[r2SCAN meta-GGA] interstitial H in amorphous In-Ga-Sn oxide (In:Ga:Sn = 4:1:1), 155-atom sample no. 6, Fermi level at the conduction band minimum, against ½H2 (remark: a learned potential made the glass; not checked against measurements): formation energy E^f[X^q] of the lowest-energy site, q = +1 = -1.75 eV, formation energy E_f at the most favorable site for charge -1, with the -1 state restricted to the hydride = 1.21 eV
[HISS] a-In-Zn-O (In:Zn = 5:1) containing an H_i defect, Δμ = 0 relative to ½H₂, EF = CBM, sample 4 with 174 atoms (remark: a learned potential made the glass; not checked against measurements): formation energy E^f[X^q] of the lowest-energy site, q = +1 = -1.47 eV, formation energy E_f at the most favorable site for charge -1, with the -1 state restricted to the hydride = 0.56 eV
[DD-PBE0] H interstitial in 3:1:2 (In:Sn:Zn) amorphous In-Sn-Zn oxide, mean over samples, Fermi level at the conduction band minimum, against ½H₂ (remark: a learned potential made the glass; not checked against measurements): formation energy E^f[X^q] of the lowest-energy site, q = +1 = -1.03 eV, formation energy E_f at the most favorable site for charge -1, with the -1 state restricted to the hydride = 0.80 eV
[HSE06 hybrid DFT] a-In-Zn-O (In:Zn = 1:1) containing an H_i defect, Δμ = 0 relative to ½H₂, EF = CBM, sample 5 with 162 atoms (remark: a learned potential made the glass; not checked against measurements; includes a lasting rearrangement of the glass): minimum formation energy across sites in the -1 charge state (O–H configuration with two electrons trapped nearby) = 0.31 eV
[HSE06 (relaxed in HSE06)] low-density a-InGaZnO₄ (5.24 g/cm³) with interstitial H, Δμ = 0 relative to ½H₂, EF = CBM, sample 7 with 168 atoms (remark: a learned potential made the glass; not checked against measurements): formation energy E^f[X^q] of the lowest-energy site, q = +1 = -1.04 eV, formation energy E_f at the most favorable site for charge -1, with the -1 state restricted to the hydride = 0.12 eV
[HISS] a-In-Zn-O (In:Zn = 1:2) containing an H_i defect, Δμ = 0 relative to ½H₂, EF = CBM, sample 5 with 156 atoms (remark: a learned potential made the glass; not checked against measurements): formation energy E^f[X^q] of the lowest-energy site, q = +1 = -1.14 eV
[r2SCAN meta-GGA] H at an interstitial site in a-SnO₂, Δμ = 0 relative to ½H₂, EF = CBM, sample 1 with 156 atoms (remark: a learned potential made the glass; not checked against measurements): formation energy E^f[X^q] of the lowest-energy site, q = +1 = -1.96 eV, formation energy E_f at the most favorable site for charge -1, with the -1 state restricted to the hydride = 1.07 eV
[HISS] H interstitial in 5:1:6 (In:Ga:Zn) amorphous In-Ga-Zn oxide, Δμ = 0 relative to ½H₂, EF = CBM, sample 3 with 162 atoms (remark: a learned potential made the glass; not checked against measurements; includes a lasting rearrangement of the glass): minimum formation energy across sites in the -1 charge state (O–H configuration with two electrons trapped nearby) = -0.13 eV
[HISS] H interstitial in 4:1:1 (In:Ga:Zn) amorphous In-Ga-Zn oxide, Δμ = 0 relative to ½H₂, EF = CBM, sample 1 with 174 atoms (remark: a learned potential made the glass; not checked against measurements): formation energy E_f at the most favorable site for charge -1, with the -1 state restricted to the hydride = 0.63 eV